First-principles data

formula & symmetry & case & functional & result \\
\hline
orthorhombic Y2Ru3Ge5 & Ibam, #72 & element: Y & PBEsol, harmonic & lowest Γ-point optical phonon frequency (PBEsol, negative if imaginary) 28 cm⁻¹; GGA-PBEsol frequency of the top Gamma-point phonon excluding the LO shift 309 cm⁻¹; PBEsol-calculated frequency of the lowest-lying cell-doubling phonon (negative for an unstable mode) 58 cm⁻¹; GGA-PBEsol frequency of the leading phonon instability (negative, 0 if absent) 0 cm⁻¹; highest phonon frequency calculated with PBEsol 312 cm⁻¹; mean vibrational frequency calculated with the PBEsol functional 172 cm⁻¹ \\
tetragonal SrCu2As2 & I4/mmm, #139 & element: Sr & PBEsol, harmonic & lowest Γ-point optical phonon frequency (PBEsol, negative if imaginary) -45 cm⁻¹; GGA-PBEsol frequency of the top Gamma-point phonon excluding the LO shift 197 cm⁻¹; PBEsol-calculated frequency of the lowest-lying cell-doubling phonon (negative for an unstable mode) -25 cm⁻¹; GGA-PBEsol frequency of the leading phonon instability (negative, 0 if absent) -45 cm⁻¹; highest phonon frequency calculated with PBEsol 205 cm⁻¹ \\
orthorhombic ordered Sc0.5Ga0.5N & Pna21, #33 & - & PBEsol, harmonic & lowest Γ-point optical phonon frequency (PBEsol, negative if imaginary) 126 cm⁻¹; GGA-PBEsol frequency of the top Gamma-point phonon excluding the LO shift 664 cm⁻¹; PBEsol-calculated frequency of the lowest-lying cell-doubling phonon (negative for an unstable mode) 83 cm⁻¹; GGA-PBEsol frequency of the leading phonon instability (negative, 0 if absent) 0 cm⁻¹; highest phonon frequency calculated with PBEsol 732 cm⁻¹; mean vibrational frequency calculated with the PBEsol functional 385 cm⁻¹ \\
orthorhombic TiSn3O8 & Immm, #71 & element: Ti & PBEsol, harmonic & lowest Γ-point optical phonon frequency (PBEsol, negative if imaginary) 97 cm⁻¹; GGA-PBEsol frequency of the top Gamma-point phonon excluding the LO shift 744 cm⁻¹; PBEsol-calculated frequency of the lowest-lying cell-doubling phonon (negative for an unstable mode) 78 cm⁻¹; GGA-PBEsol frequency of the leading phonon instability (negative, 0 if absent) 0 cm⁻¹; highest phonon frequency calculated with PBEsol 759 cm⁻¹; mean vibrational frequency calculated with the PBEsol functional 368 cm⁻¹ \\
hexagonal ScIr3B2 & P6/mmm, #191 & - & PBEsol, harmonic & lowest Γ-point optical phonon frequency (PBEsol, negative if imaginary) -39 cm⁻¹; GGA-PBEsol frequency of the top Gamma-point phonon excluding the LO shift 694 cm⁻¹; PBEsol-calculated frequency of the lowest-lying cell-doubling phonon (negative for an unstable mode) -17 cm⁻¹; GGA-PBEsol frequency of the leading phonon instability (negative, 0 if absent) -39 cm⁻¹; highest phonon frequency calculated with PBEsol 828 cm⁻¹ \\
KSn2 & P-3m1 & - & PBEsol, harmonic & lowest Γ-point optical phonon frequency (PBEsol, negative if imaginary) 92 cm⁻¹; GGA-PBEsol frequency of the top Gamma-point phonon excluding the LO shift 168 cm⁻¹; PBEsol-calculated frequency of the lowest-lying cell-doubling phonon (negative for an unstable mode) -25 cm⁻¹; GGA-PBEsol frequency of the leading phonon instability (negative, 0 if absent) -25 cm⁻¹; highest phonon frequency calculated with PBEsol 171 cm⁻¹ \\
tetragonal Nb5Se2 & I4/mmm, #139 & - & PBEsol, harmonic & lowest Γ-point optical phonon frequency (PBEsol, negative if imaginary) 31 cm⁻¹; GGA-PBEsol frequency of the top Gamma-point phonon excluding the LO shift 232 cm⁻¹; PBEsol-calculated frequency of the lowest-lying cell-doubling phonon (negative for an unstable mode) -3 cm⁻¹; highest phonon frequency calculated with PBEsol 251 cm⁻¹ \\
orthorhombic Sc5Zr5Ga6 & Amm2, #38 & - & PBEsol, harmonic & lowest Γ-point optical phonon frequency (PBEsol, negative if imaginary) -26 cm⁻¹; GGA-PBEsol frequency of the top Gamma-point phonon excluding the LO shift 295 cm⁻¹; PBEsol-calculated frequency of the lowest-lying cell-doubling phonon (negative for an unstable mode) -20 cm⁻¹; GGA-PBEsol frequency of the leading phonon instability (negative, 0 if absent) -26 cm⁻¹; highest phonon frequency calculated with PBEsol 297 cm⁻¹ \\